Calculated properties

Sr2CoCuP2 (strontium cobalt copper phosphide) in P-6m2, No. 187, (11-20) surface plane, 7.8 Å thick / hybrid DFT (HSE06) / largest spin moment on one atom: 1.915 μB
intermetallic Sr6ZnBi2 in P-62m, No. 189 / DFT (PBEsol) / formation energy: -0.55 eV/atom
Ti4IrRh in P4/mmm, (101) surface, 8.7 Å film / hybrid DFT (HSE06) / calculated band gap: 0.00 eV
SrRh6As4 (strontium rhodium arsenide) in P-6m2, No. 187, neutral C in an interstitial position (C(i)), 33 atoms per supercell / DFT (r2SCAN) / largest shift of a host atom: 0.343 Å
KAuC2 (potassium gold carbide) in P4/mmm, No. 123, (110) surface plane, 9.0 Å thick / HSE12 / calculated smallest direct gap: 3.206 eV
Hf3RhCo2Al3 in P31m, neutral Al vacancy, 27-atom cell / AM05 / density of states within about 0.4 eV of the Fermi level: 0.654 states/eV per atom
intermetallic Ti4WCo3 in P4/mmm, No. 123 / DFT (r2SCAN) / density of states within about 0.4 eV of the Fermi level: 0.965 states/eV per atom
intermetallic YPtNi in P-62m, No. 189, (10-10) surface plane, 11.7 Å thick / hybrid DFT (HSE06) / density of states within about 0.2 eV of the Fermi level: 0.449 states/eV per atom
BaSc2Se4O12 in P-1, No. 2, neutral interstitial O (O(i)), 38-atom cell, chemical potentials of the pure elements / DFT (r2SCAN) / formation energy: -0.04 eV
In3Ga3Se4Te2 in Cm, No. 8, free-standing 2D crystal, 2L / r2SCAN+D3(BJ) (remark: doubtful) / ionization potential: 5.46 eV
SbVS4 in P2/m, No. 10 / r2SCAN+rVV10 (remark: doubtful: it includes the strain energy of another functional's geometry) / formation energy: -0.64 eV/atom
In2GaSe3 in C2/m, Si substituting for In (next to 1 In and 3 Se), 1 in 12 / rVV10 / substitution energy: 1.31 eV
BaS2O in Aea2, No. 41 / DFT (PBEsol) (remark: doubtful) / mean electronic relative permittivity: 4.729 / long-wavelength refractive index (mean over directions): 2.175
intermetallic Ti2NbSn in P4/mmm, No. 123, neutral Ti on the Sn site (Ti(Sn)), 32 atoms per supercell / DFT (r2SCAN) / density of states within about 0.4 eV of the Fermi level: 0.935 states/eV per atom
intermetallic Fe5Co3 in R-3m, No. 166 / DFT (PBEsol) / density of states within about 0.4 eV of the Fermi level: 0.683 states/eV per atom / spin polarisation near the Fermi level: -34.24 % / largest spin moment on one atom: 2.740 μB
RhPt4 in I4/m / DFT (PBEsol) (remark: without LO-TO splitting) / highest zone-center phonon: 192 cm-1